LaMgCu (P-62m) / r²SCAN / ε_2^inter(3 eV) 7.8 / ε_2^inter(5 eV) 5.3
Sc2SnN (R-3m) / r²SCAN / ε_2^inter(0.5 eV) 47 / ε_2^inter(0.75 eV) 34 / ε_2^inter(1 eV) 30 / ε_2^inter(1.25 eV) 23 / ε_2^inter(1.5 eV) 18 / ε_2^inter(2 eV) 14
Cu2Te2Se5 (C2/m) / r2SCAN+rVV10 / ε_2^inter(3 eV) 10 / ε_2^inter(5 eV) 5.5
CrMnAs2 (P-3m1) / r²SCAN / ε_2^inter(0.5 eV) 33 / ε_2^inter(0.75 eV) 27 / ε_2^inter(1 eV) 22 / ε_2^inter(1.25 eV) 19 / ε_2^inter(1.5 eV) 16 / ε_2^inter(2 eV) 15